Computed values

r2SCAN+D3(BJ) run on bismuthinite (bismuth sulfide), -2.4% biaxial strain in the (001) plane finished: energy relative to the unstrained cell = 7.569 meV/atom, mean in-plane stress, positive in tension = -2.054 GPa
MACE-MPA-0 (machine-learned potential) run on ScBiMn2O6 [R3], +3.6% uniaxial strain along [0001] finished: energy relative to the unstrained cell = 6.679 meV/atom, uniaxial stress, positive in tension = 4.655 GPa
EAM (force field) run on Co6PtNi [P-6m2], +2% uniaxial strain along [11-20], other dimensions held finished: energy relative to the unstrained cell = 3.548 meV/atom, uniaxial stress, positive in tension = 4.880 GPa
SevenNet-0 (machine-learned potential) run on CoNiSi4 [R-3m], +1% uniaxial strain along [1-100], other dimensions held finished: energy relative to the unstrained cell = 0.710 meV/atom, uniaxial stress, positive in tension = 1.727 GPa
Stillinger-Weber (force field) run on 15R-zinc sulfide, -3.6% uniaxial strain along [11-20] finished: energy relative to the unstrained cell = 7.675 meV/atom, uniaxial stress, positive in tension = -4.170 GPa
MEAM (force field) run on hcp titanium, +5.4% shear strain between [0001] and [1-100] finished: energy relative to the unstrained cell = 7.140 meV/atom, shear stress = 2.638 GPa
DFT-PBE run on SnGeSiN4 [Pm], +1% biaxial strain in the (001) plane finished: energy relative to the unstrained cell = 2.119 meV/atom, mean in-plane stress, positive in tension = 2.668 GPa
optB88-vdW run on ordered Hf0.5Ti0.5O2 [C2], -1% biaxial strain in the (001) plane finished: energy relative to the unstrained cell = 1.976 meV/atom, mean in-plane stress, positive in tension = -2.074 GPa
SevenNet-0 (machine-learned potential) run on ordered Hf0.5Zr0.5O2 [P-4m2], +1% uniaxial strain along [110] finished: energy relative to the unstrained cell = 1.367 meV/atom, uniaxial stress, positive in tension = 3.826 GPa
optB88-vdW run on BaPbSn2O6 [Amm2], +3% biaxial strain in the (001) plane finished: energy relative to the unstrained cell = 20.08 meV/atom, mean in-plane stress, positive in tension = 6.812 GPa
PET-OMat-S+D3(BJ) (machine-learned potential) run on Zr2GeSiO8 [I-4], +2% biaxial strain in the (100) plane finished: energy relative to the unstrained cell = 8.551 meV/atom, mean in-plane stress, positive in tension = 6.445 GPa
PBE+D3(BJ) run on Nb3Br8 [R-3m], +2% biaxial strain in the (0001) plane, other dimensions held finished: energy relative to the unstrained cell = 7.141 meV/atom, mean in-plane stress, positive in tension = 2.294 GPa
PBEsol+D3 run on Cd5ZnO6 [P-3m1], +3% biaxial strain in the (0001) plane finished: energy relative to the unstrained cell = 13.31 meV/atom, mean in-plane stress, positive in tension = 5.644 GPa
DFT-PBEsol run on PbSnSeTe [P4/mmm], +2% uniaxial strain along [110] finished: energy relative to the unstrained cell = 4.527 meV/atom, uniaxial stress, positive in tension = 2.339 GPa
MACE-MPA-0 (machine-learned potential) run on ordered MnSi0.5Ge0.5 [P2_1], +2.25% shear strain between [100] and [010] finished: energy relative to the unstrained cell = 1.888 meV/atom, shear stress = 2.139 GPa
SevenNet-0 (machine-learned potential) run on NbMoCN [C2], -2% biaxial strain in the (001) plane finished: energy relative to the unstrained cell = 12.01 meV/atom, mean in-plane stress, positive in tension = -8.962 GPa
DFT-PBEsol run on ordered In0.5Sc0.5N [P3m1], +1% uniaxial strain along [1-100] finished: energy relative to the unstrained cell = 0.596 meV/atom, uniaxial stress, positive in tension = 1.344 GPa
CHGNet 0.3.0 (machine-learned potential) run on SrAl4O7 (strontium dialuminate) [C2/c], -3.6% uniaxial strain along [100] finished: energy relative to the unstrained cell = 5.330 meV/atom, uniaxial stress, positive in tension = -3.496 GPa
PET-OMAD-S (machine-learned potential) run on RbAlO2 (rubidium aluminate) [Fd-3m], +3% biaxial strain in the (110) plane, other dimensions held finished: energy relative to the unstrained cell = 19.18 meV/atom, mean in-plane stress, positive in tension = 5.873 GPa
SevenNet-0 (machine-learned potential) run on cubic NaTaO3 [Pm-3m], +2% biaxial strain in the (001) plane finished: energy relative to the unstrained cell = 14.07 meV/atom, mean in-plane stress, positive in tension = 8.579 GPa
PBE+D3(BJ) run on ScSbSe2Te [R3m], +1.6% biaxial strain in the (0001) plane, other dimensions held finished: energy relative to the unstrained cell = 3.958 meV/atom, mean in-plane stress, positive in tension = 1.559 GPa
PET-OMAD-S (machine-learned potential) run on Al3B5C [Amm2], -3% biaxial strain in the (001) plane finished: energy relative to the unstrained cell = 21.68 meV/atom, mean in-plane stress, positive in tension = -14.78 GPa
SevenNet-l3i5 (machine-learned potential) run on Pd2NiGe2Si [P-4m2], -3.6% biaxial strain in the (001) plane, other dimensions held finished: energy relative to the unstrained cell = 46.21 meV/atom, mean in-plane stress, positive in tension = -14.85 GPa
rev-vdW-DF2 run on Ge2Bi2Te5 [R3m], +2.25% biaxial strain in the (0001) plane finished: energy relative to the unstrained cell = 6.287 meV/atom, mean in-plane stress, positive in tension = 1.478 GPa